GaY$_{2}$BP$_{4}$ in Pm, No. 6 by PBEsol -> DOS within ~0.2 eV of E$_{F}$ 0.196 states/eV per atom